{"formula": "Au", "sg": "Fm-3m", "case": "Mg on Au's site at the coherent twin boundary on (111), relative to its site in the bulk", "xc": "RPBE on rescaled r²SCAN geometries (VASP)", "remark": "not checked against measurements", "relative energy of the site with local hexagonal stacking at a distance of 0.0 Å from the middle of the fault [eV]": -0.006, "relative energy of the site with local cubic stacking at a distance of 2.4 Å from the middle of the fault [eV]": -0.007}
{"formula": "Ir (iridium)", "sg": "Fm-3m", "case": "silver impurity atom on the (111) facet, referenced to silver replacing a surface-layer iridium atom in the middle of the terrace, one solute per 8.1 Å of step, on unreconstructed vicinal (332) with terraces of width 12.5 Å and close-packed B steps exposing triangular microfacets", "xc": "PBEsol", "remark": "not checked against measurements", "relative energy of the solute on a step-edge Ir lattice site [eV]": -0.59, "site energy of the solute embedded in the lower terrace in place of a top-layer iridium atom at the step foot [eV]": 0.95, "site energy as a step-attached adatom (extra Ir atom referenced to the bulk) [eV]": -0.59, "site energy as a terrace adatom (extra Ir atom referenced to the bulk) [eV]": -0.05}